Calculations on Fe2RuZn (space group Fm-3m) with PBEsol yield a density of states within about 0.2 eV of the Fermi level of 1.188 states/eV per atom, a mean Fermi velocity of 1.696 10⁵ m/s, a spin polarisation near the Fermi level of -57.09 % and a largest spin moment on one atom of 2.525 μB.
Calculations on WMoS2Se2 (space group P-6m2) with r2SCAN+D3(BJ)-ATM yield a bulk modulus of 52 GPa.
Calculations on ordered Mg0.25Cd0.25Zn0.5O (space group Amm2, orthorhombic) ([001]–[010] shear strain: +2.25%) with PBEsol yield a mean distance to the nearest neighbour of 1.989 Å, a shortest distance from Mg to its first shell of neighbours of 1.978 Å and a longest distance from Mg to its first shell of neighbours of 2.024 Å.
With r2SCAN, we obtain for LuScSi2O7 (space group C2, monoclinic) a calculated band gap of 5.40 eV.
With PBE, we obtain for Na4RuO4 (sodium ruthenium oxide) (space group I4/m, tetragonal) a density of 3.455 g/cm³, a mean distance to the nearest neighbour of 2.082 Å, a lattice constant a of 7.202 Å, a lattice constant c of 4.763 Å and a mean distance from the Ru site to its 4 nearest neighbours of 1.906 Å.
With PBEsol, we obtain for Li6CS (space group P-6m2, hexagonal) (+3% biaxial strain parallel to (0001), zero out-of-plane strain) (remark: doubtful) a mean distance to the nearest neighbour of 2.197 Å, a shortest distance from C to its first shell of neighbours of 2.064 Å and a longest distance from C to its first shell of neighbours of 2.595 Å.
With r2SCAN, we obtain for Al6PAs3Sb2 (space group P3m1, trigonal) a density of states within about 0.4 eV of the Fermi level of 0.279 states/eV per atom.
With rev-vdW-DF2, we obtain for PbReS2Se2 (space group P3m1, trigonal) a calculated band gap of 0.00 eV.
Calculations on GeBiSbTe4 (space group P2/m, monoclinic) (+2% isotropic strain within the (100) plane) with PET-OMat-S (machine-learned potential) yield a volume of 31.4 Å³/atom.
Calculations on Ge3Si2C (space group Cm) (+1.5% shear strain between [001] and [010]) with r2SCAN (remark: doubtful: the cell's symmetry or starting geometry may have kept it from a lower structure) yield a density of states within about 0.4 eV of the Fermi level of 0.088 states/eV per atom.
Calculations on Li3Ag3Sn2 (space group R3m) (+1% uniaxial strain along [1-100]) with CHGNet 0.3.0 (machine-learned potential) yield an energy relative to the unstrained cell of -1.388 meV/atom and a uniaxial stress, positive in tension of -1.801 GPa.
With PBE, we obtain for Li2TaOsO6 (lithium tantalum osmium oxide) (space group R3, rhombohedral) (+1.2% isotropic strain within the (0001) plane) a lattice constant a of 5.232 Å, a lattice constant c of 13.59 Å, a density of 7.436 g/cm³, a mean distance to the nearest neighbour of 1.986 Å, a shortest distance from Li to its first shell of neighbours of 2.045 Å and a longest distance from Li to its first shell of neighbours of 2.051 Å.
With PET-MAD-S 1.6+D3(BJ) (machine-learned potential), we obtain for InGaSSe (space group P-6m2) (-2% biaxial strain in the (0001) plane) a volume of 24.4 Å³/atom.
Calculations on ordered W0.5Mo0.5OS (space group P-6m2, hexagonal) (at p = 4 GPa) with vdW-DF2 yield a volume of 14.9 Å³/atom.
Calculations on PbSnS2 (lead tin sulfide) (space group R-3m, rhombohedral) with LDA (remark: without LO-TO splitting) yield a highest zone-center phonon frequency of 232 cm-1.
With HSE06@PBE, we obtain for an atomically thin sheet of PdTe2 (palladium ditelluride) (under an in-plane biaxial strain of +2%) a calculated smallest direct gap of 1.863 eV.
With PBE, we obtain for an atomically thin sheet of VS2 (vanadium disulfide) a net magnetic moment of 0.31 μB/atom.
With r2SCAN+D3(BJ), we obtain for ordered AlP0.25As0.75 (space group Pmm2, orthorhombic) (+2% isotropic strain within the (001) plane) a mean electron effective mass of 0.34 m_e.
With PBE+D3(BJ), we obtain for monoclinic niobium ditelluride (space group C2/m, monoclinic) (+0.8% isotropic strain within the (001) plane) a calculated band gap of 0.00 eV. Measurements on unstrained NbTe2 (C2/m) find a band gap of 0 eV (a metal, no gap).
Calculations on V3MoO6 (vanadium molybdenum oxide) (space group R3, rhombohedral) (+1.6% isotropic strain within the (0001) plane) with r2SCAN (remark: doubtful) yield a volume of 10.4 Å³/atom.
Calculations on BaNiS2 (barium nickel sulfide) (space group P4/nmm, tetragonal) with RPBE yield a calculated band gap of 0.00 eV.
With r2SCAN+D3(BJ), we obtain for RuO4 (space group P-43n) (at 2 GPa) a mean electron effective mass of 2.04 m_e.
With LDA, we obtain for RuNiSi4 (ruthenium nickel silicide) (space group P4/mmm, tetragonal) a density of states within about 0.2 eV of the Fermi level of 0.349 states/eV per atom.
Calculations on Li3BIn (space group Pm-3m, cubic) with MACE-MPA-0 (machine-learned potential) yield a formation energy of 0.32 eV/atom.